DFT results

c-boron nitride, Na$_\text{B}$ defect, defect density 1e20 cm-3, +1 charge state, 3 unpaired spins, 300 K, BTE-RTA, electron-phonon scattering not included by r²SCAN + T-matrix and Boltzmann transport (remark: this method missed its lab check on dopants that give free carriers; the defect's scattering is probably a little low; leaves out scattering by the defect's spin or reorientation) => phonon frequency f_50 at 50% of the accumulated κ$_{ph}$ 11 THz, mean free path below which phonons carry 50% of the heat 120 nm
polar o-HfO$_{2}$ with 6.25% of the cations replaced by Y and 1.56% of the O sites left vacant as compensation, (001) growth plane, +1% biaxial strain, disorder represented by a single quasi-random Hf$_{30}$Y$_{2}$O$_{63}$ supercell by PBEsol (remark: not checked against measurements) => average low-frequency dielectric constant at constant strain 23.4, clamped out-of-plane dielectric constant of the film (static) 23.8, average high-frequency dielectric constant ε$_{∞}$ 5.06, static relative permittivity ε$_{r}$ along the long axis a at constant strain 20.6, clamped static relative permittivity along b 25.7, polar-axis (c) static dielectric constant, strain-clamped 23.8
free pair of neutral carbon and zirconium atoms, lowest potential curve found, separated-atom asymptote set to zero by scalar-relativistic MP2 (remark: not checked against measurements; less sure, as one determinant describes the pair poorly) => two-body interaction energy at 0.9 Å separation 62.34 eV
Cl-covered Ge(001)-2×1, reaction SiH4(g) + Cl* → SiH3* + HCl(g) (exchange with a surface group; the two bonds swap partners) at a surface Ge atom, periodic surface cell, 2.56 nm² by r²SCAN+rVV10 (remark: not checked against measurements) => precursor-state adsorption energy before reaction (negative = bound) -0.12 eV, energy of reaction between isolated reactants and isolated products 0.16 eV, E(adsorbed products) − E(separated reactants), before desorption 0.02 eV, energy cost of desorbing the gaseous product from the surface 0.15 eV
bulk SiGe (F-43m) in which 3.12% of the silicon sites are occupied by bismuth (impurity density 7.3×10²⁰ cm⁻³), atomically ordered alloy, neutral dopants on a regular lattice, r2SCAN cell of the dopant-free crystal, SOC off by TASK on r²SCAN geometries (remark: not checked against measurements) => number of free electrons donated by each dopant atom 1
cubic CoAl (cobalt aluminide) (space group Pm-3m, #221), isolated 1.2 nm thick (110) slab, 6 atomic planes, ordered array of 8.9 Cl adatoms per nm² on the upper surface, at 300 K, current flow in the [001] direction by r²SCAN on rescaled PBEsol geometries (remark: not checked against measurements; the adsorbed atoms are so close that they probably repel and overlap) => ballistic conductance divided by width (G$_{b}$/W) 9.03 G₀/nm, ballistic conductance per unit area 0.584 ×10¹⁵ S/m², ratio of ballistic conductance per cross-sectional area to that of the bulk 1.40, electrical conductivity normalized to the bulk value for the same constant relaxation time 1.09, fraction of the adsorbate-free film's ballistic conductance along the same lattice direction 0.853
zinc-blende SiGe (space group F-43m), vacancy of Ge next to a vacancy of Si, an ordered alloy, charge -2, spin 1, about Cs symmetry, nucleus: Ge with 3 Si at 2.41 to 2.42 Å, with the most spin, mean of 2 alike by HSE06 (remark: the isotropic part lacks core polarization) => a$_{iso}$(⁷³Ge) -103 MHz, ⁷³Ge axial hyperfine parameter b (defined by A∥ = a + 2b) -7.00 MHz
amorphous SiO2 of ordinary density, built by bond switching, one CO2 molecule by transition-state theory on PBE0-D3(BJ) on r²SCAN+rVV10 geometries (remark: not checked against measurements; the glass is a bond-switching model; may hold only below about 10^4 Pa; uncertain by an order of magnitude or more; a real film may be far more permeable) => median log10 gas permeability over 5 cells (mol·m⁻¹·s⁻¹·Pa⁻¹, dilute limit, 25 °C) -29.7
amorphous RuO$_{2}$ film on Ru(0001) bearing 3.8 OH/nm² (model of the native oxide on Ru), reaction O-H* + Hf(NMe2)4 → O-Hf(NMe2)3* + HNMe2 (Hf(NMe2)4 = tetrakis(dimethylamido)hafnium) at a full inhibitor layer of acetic acid (bound by AcOH + OH* → C2H3O2* + H2O; 3.8 per nm²), less one molecule per cell,, 1.57 nm² surface unit cell, gas-phase pressure of 10 Pa by transition-state theory on optB88-vdW//r²SCAN+rVV10 (remark: not checked against measurements; from a constrained structure, not a true saddle; its electronic state is in doubt; one patch of a glass that a learned potential made; other bonds change too; the reference layer relaxed to a lower form; with estimated vibrations) => log10 of the site-normalized net reaction rate in s⁻¹ at 150 °C, with competing channels neglected 4.1, log10 of the site-normalized net reaction rate in s⁻¹ at 250 °C, with competing channels neglected 4.1, log10 of the site-normalized net reaction rate in s⁻¹ at 350 °C, with competing channels neglected 4.0
the gas-phase ligand exchange MoH2Cp2 + AlH3 → MoH3Cp + AlH2Cp by PBE0-D3(BJ)//ωB97X-D3(BJ) (remark: not checked against measurements) => H(products) − H(reactants) at 298 K 234.2 kJ mol⁻¹
reaction Ir(acac)* + H* → Ir* + Hacac* on Ir(211), Hacac: acetylacetone (enol), acac: acetylacetonate by r²SCAN+rVV10//rev-vdW-DF2 (remark: this method puts whole depositions too far uphill) => energy change of the surface reaction, each species adsorbed on its own 0.55 eV
gas-phase dissociative electron attachment e⁻ + LaCl2(NHMe) → LaCl(NHMe) + Cl⁻ by r²SCAN-D4//ωB97X-D3(BJ) (remark: not checked against measurements) => thermochemical onset at 0 K 1.80 eV